When IPtSb in P4_2/mmc, no. 131 is calculated with r2SCAN+rVV10, the atomic volume is 29.6 Å^3/atom.
We ran DFT-r2SCAN on CCaLa2(10-13) surface in P-3m1, no. 164 and found that its surface formation energy is 0.60 J/m2.
When Cs4P2Zn in R-3m, no. 166 is calculated with G0W0 with spin-orbit coupling, the computed band gap E_g is 1.85 eV.
When Ni2PZn(210) surface in Pnma, no. 62 (no spin) is calculated with DFT-r2SCAN, the E_vac − E_F is 4.99 eV.